Computed values

We ran GW (G0W0@HSE06) on MgCdZn₂S₄ (space group P4̄2m) and found that its theoretical Eg^dir is 3.713 eV.
When Hg₂STe (space group P4̄m2) (+1% biaxial strain in the (001) plane) is calculated with r2SCAN+rVV10, the volume per atom is 30.3 Å^3/atom.
We ran PET-OMAD-S (machine-learned potential) on SrCa₂Zn₃ (space group P4/mmm) and found that its bulk modulus B is 34 GPa.
We ran HSE06 hybrid DFT on RbCdP (space group P4/nmm) (on the lattice of RbZnP) and found that its theoretical Eg^dir is 1.362 eV.
When MgTi₂Pt₂ (space group Immm) is calculated with AM05, the net magnetic moment μ is 0.14 μ_B/atom.
When Pb₅S₃Se₂ (space group R3̄m) (-4.5% uniaxial strain along [0001], other dimensions held) is calculated with r2SCAN meta-GGA, the strain-induced change in total energy is 14.56 meV atom⁻¹ and the uniaxial stress (+ tensile, − compressive) is -3.796 GPa.
When InAl₂N₂P (space group Cm) is calculated with HSE12s, the volume per atom is 15.0 Å^3/atom.
When HfRuFe₄ (space group F4̄3m) is calculated with HSE06 hybrid DFT, the C44 is 88.04 GPa, the largest atomic spin magnetic moment is 3.052 μ_B, the Poisson's ratio from the Hill-averaged bulk and shear moduli is 0.274, the longitudinal wave speed cL in a polycrystal is 5.418 km s⁻¹, the transverse acoustic velocity vT in polycrystalline form is 3.024 km s⁻¹ and the Debye temperature from elastic wave velocities is 415.0 K.